Computed values

Formula, Space group, Case, Theory, Remark, Result
zinc-blende InAs, -, "indium-site manganese (Mn_In), x_Mn = 6.25%", r²SCAN+rVV10, doubtful, total spin magnetic moment of the cell 4 Bohr magnetons
SrPbSe2, No. 123, "(110) surface plane, 18.4 Å thick film", HSE06 hybrid DFT, -, IP 4.50 eV
4H-Ge, No. 194, "titanium substitutional (Ti_Ge) (site 2 of 2), site fraction 1/32", r2SCAN meta-GGA, -, lattice parameter along the a axis 4.015 angstrom; lattice constant c 13.21 angstrom; avg. dopant–NN distance (4 neighbors) 2.513 angstrom; change in average atomic volume 1.080 %
Mo3Ru2Ni, No. 187, "(11-20) surface plane, 8.2 Å thick film", vdW-DF3-opt1, doubtful: it includes the strain energy of another functional's geometry, surface energy 2.91 J m-2